crystal & system & method & result \\
\hline
second intermediate in the aqueous cleavage of the Si-N bond of Si(OH)F2-NHSiH3 (a cluster model of silicon nitride) by two HF & 3 further explicit waters, etchant at 1 mol/L, its parts already together, associative path; at this point: adduct & ωB97M-V/SMD//B3LYP-D4 & Wiberg index of the scissile Si–N bond to the leaving group 0.44; IAO-derived charge of the silicon center 2.01 e; partial charge on the leaving nitrogen from intrinsic atomic orbital analysis -0.95 e \\
first intermediate in the aqueous cleavage of the Si-N bond of Si(NHSiH3)F2-NHSiH3 (a cluster model of silicon nitride) by HF with HCl & 3 further explicit waters, etchant at 1 mol/L, its parts already together, associative path; at this point: adduct & ωB97M-V/SMD//B3LYP-D4 & Wiberg index of the scissile Si–N bond to the leaving group 0.53; IAO-derived charge of the silicon center 1.94 e; partial charge on the leaving nitrogen from intrinsic atomic orbital analysis -0.95 e \\
TS3 for Si–N cleavage in SiF$_3$-N(SiH$_3$)$_2$ (Si3N4 cluster model) by H$_3$PO$_4$ in water & 6 further explicit waters, etchant at 1 mol/L, associative path; at this point: Si-N breaks & ωB97M-V/SMD//B3LYP-D4 & Wiberg index of the scissile Si–N bond to the leaving group 0.21; IAO-derived charge of the silicon center 2.06 e; partial charge on the leaving nitrogen from intrinsic atomic orbital analysis -1.15 e \\
second transition structure along the aqueous reaction pathway for F⁻-mediated Si–N scission in SiCN modeled as a Si(OH)$_3$-N(CH$_3$)SiH$_3$ cluster & 3 further explicit waters, etchant at 1 mol/L, associative path; at this point: H transfer & ωB97M-V/SMD//B3LYP-D4 & Wiberg index of the scissile Si–N bond to the leaving group 0.50; IAO-derived charge of the silicon center 1.87 e; partial charge on the leaving nitrogen from intrinsic atomic orbital analysis -0.89 e \\
sixth transition state in the aqueous cleavage of the Si-N bond of Si(NHSiH3)(NH2)2-NHSiH3 (a cluster model of silicon nitride) by H2F3⁻ & 3 further explicit waters, etchant at 1 mol/L, associative path; at this point: Si-N breaks & ωB97M-V/SMD//B3LYP-D4 & Wiberg index of the scissile Si–N bond to the leaving group 0.17; IAO-derived charge of the silicon center 1.81 e; partial charge on the leaving nitrogen from intrinsic atomic orbital analysis -0.97 e \\
the first intermediate in the aqueous cleavage of the Si-N bond of Si(NH2)(OH)2-N(SiH3)2 (a cluster model of silicon nitride) by H2F3⁻ & 3 further explicit waters, etchant at 1 mol/L, associative path; at this point: adduct & ωB97M-V/SMD//B3LYP-D4 & Wiberg index of the scissile Si–N bond to the leaving group 0.70; IAO-derived charge of the silicon center 1.84 e; partial charge on the leaving nitrogen from intrinsic atomic orbital analysis -1.34 e; new-bond Si–F Wiberg index 0.48 \\
first intermediate in the aqueous cleavage of the Si-N bond of Si(NH2)(OH)2-N(SiH3)2 (a cluster model of silicon nitride) by HO2⁻ (keeping its O-O bond) & 3 further explicit waters, etchant at 1 mol/L, associative path; at this point: adduct & ωB97M-V/SMD//B3LYP-D4 & Wiberg index of the scissile Si–N bond to the leaving group 0.66; IAO-derived charge of the silicon center 1.77 e; partial charge on the leaving nitrogen from intrinsic atomic orbital analysis -1.33 e \\